[PBEsol+DMFT] WC-type MoC, -2% equibiaxial strain in (0001): largest persistent d-electron local moment in the paramagnet = 0.000 μB, largest equal-time local magnetic moment of any d shell = 1.700 μB, quasiparticle mass enhancement 1/Z = 1.056
[HSEsol+SOC] VTa4 (R-3m): D(E) averaged from about 0.2 eV below to about 0.2 eV above EF = 1.145 states/eV per atom
[TPSS] LuCoH6 (R-3m): computed minimum direct band gap = 2.081 eV
[MACE-MPA-0 (machine-learned potential)] Ti₂CuAl₃ (R3̄m, No. 166): K0 = 124 GPa